Simulation summary

MnAu2Al (Pmmm) by PBEsol => longitudinal speed of sound in a polycrystal 3.788 km/s, transverse speed of sound in a polycrystal 1.532 km/s, elastic Debye temperature 206.6 K
Ba3GeO (Pm-3m) by MACE-MPA-0 (machine-learned potential) => longitudinal speed of sound in a polycrystal 3.649 km/s, transverse speed of sound in a polycrystal 2.039 km/s, elastic Debye temperature 214.1 K
Co3Ga (Fm-3m) by MACE-MPA-0 (machine-learned potential) => longitudinal speed of sound in a polycrystal 5.659 km/s, transverse speed of sound in a polycrystal 2.662 km/s, elastic Debye temperature 393.8 K
Ba3SnO5 (P-43m), on the lattice of Ba3GeO5 by MACE-MPA-0 (machine-learned potential) => longitudinal speed of sound in a polycrystal 4.516 km/s, transverse speed of sound in a polycrystal 1.876 km/s, elastic Debye temperature 232.8 K
Fe3Pd8 (C2/m) by r2SCAN => longitudinal speed of sound in a polycrystal 4.971 km/s, transverse speed of sound in a polycrystal 2.391 km/s, elastic Debye temperature 329.4 K
UIrSb (F-43m) by MACE-MPA-0 (machine-learned potential) => longitudinal speed of sound in a polycrystal 4.062 km/s, transverse speed of sound in a polycrystal 2.055 km/s, elastic Debye temperature 239.8 K
cubic antiperovskite Sr3SnO by r2SCAN => longitudinal speed of sound in a polycrystal 4.582 km/s, transverse speed of sound in a polycrystal 2.862 km/s, elastic Debye temperature 311.5 K
Sc2GeSe4 (Fd-3m) by SevenNet-0 (machine-learned potential) => longitudinal speed of sound in a polycrystal 3.426 km/s, transverse speed of sound in a polycrystal 1.227 km/s, elastic Debye temperature 139.1 K
PtAg3 (Pm-3m) by MACE-MPA-0 (machine-learned potential) => longitudinal speed of sound in a polycrystal 3.636 km/s, transverse speed of sound in a polycrystal 1.759 km/s, elastic Debye temperature 227.8 K
B3AlNP3 (Amm2) by r2SCAN => longitudinal speed of sound in a polycrystal 10.88 km/s, transverse speed of sound in a polycrystal 6.827 km/s, elastic Debye temperature 984.2 K
SrMg2La (Fm-3m) by PET-OMat-S (machine-learned potential) => longitudinal speed of sound in a polycrystal 3.659 km/s, transverse speed of sound in a polycrystal 2.091 km/s, elastic Debye temperature 214.2 K
V2Ni3Pd3 (Fmmm), on the lattice of V2Pd3Au3 by r2SCAN (remark: doubtful) => longitudinal speed of sound in a polycrystal 3.562 km/s, transverse speed of sound in a polycrystal 2.247 km/s, elastic Debye temperature 292.9 K
Eu2Pt6Si (C2/m) by PBEsol => longitudinal speed of sound in a polycrystal 3.964 km/s, transverse speed of sound in a polycrystal 1.926 km/s, elastic Debye temperature 247.1 K
HfFeIr2 (P4/mmm) by r2SCAN (remark: doubtful: it relaxed to a cell whose proportions differ from the given one's by over 8%) => longitudinal speed of sound in a polycrystal 4.615 km/s, transverse speed of sound in a polycrystal 2.318 km/s, elastic Debye temperature 312.0 K
VNi7 (Fm-3m) by PET-OMat-S (machine-learned potential) => longitudinal speed of sound in a polycrystal 6.089 km/s, transverse speed of sound in a polycrystal 3.244 km/s, elastic Debye temperature 485.9 K
CaSn3 (Pm-3m) by MACE-MPA-0 (machine-learned potential) => longitudinal speed of sound in a polycrystal 3.296 km/s, transverse speed of sound in a polycrystal 1.714 km/s, elastic Debye temperature 189.9 K
RuAgP (F-43m) by PET-OMat-S (machine-learned potential) => longitudinal speed of sound in a polycrystal 4.892 km/s, transverse speed of sound in a polycrystal 2.113 km/s, elastic Debye temperature 283.8 K
HfPd7 (Fm-3m), at 3 GPa by SevenNet-l3i5 (machine-learned potential) => longitudinal speed of sound in a polycrystal 4.823 km/s, transverse speed of sound in a polycrystal 2.255 km/s, elastic Debye temperature 302.5 K
TaNb3Co8Al4 (Pm-3m) by MACE-MPA-0 (machine-learned potential) => longitudinal speed of sound in a polycrystal 6.057 km/s, transverse speed of sound in a polycrystal 2.821 km/s, elastic Debye temperature 402.7 K
Mg2Y6N (Fm-3m) by PET-MAD-S 1.6 (machine-learned potential) => longitudinal speed of sound in a polycrystal 4.713 km/s, transverse speed of sound in a polycrystal 2.561 km/s, elastic Debye temperature 285.4 K
PdNi2In (P4/mmm) by PBEsol => longitudinal speed of sound in a polycrystal 5.005 km/s, transverse speed of sound in a polycrystal 2.492 km/s, elastic Debye temperature 348.7 K
NbRu4Al3 (I4_1/amd) by PBEsol => longitudinal speed of sound in a polycrystal 6.649 km/s, transverse speed of sound in a polycrystal 3.615 km/s, elastic Debye temperature 500.9 K
BeCd3TeS3 (Amm2) by PBEsol => longitudinal speed of sound in a polycrystal 4.232 km/s, transverse speed of sound in a polycrystal 2.064 km/s, elastic Debye temperature 239.5 K
FePt3 (R-3m) by PBEsol => longitudinal speed of sound in a polycrystal 4.500 km/s, transverse speed of sound in a polycrystal 2.196 km/s, elastic Debye temperature 302.6 K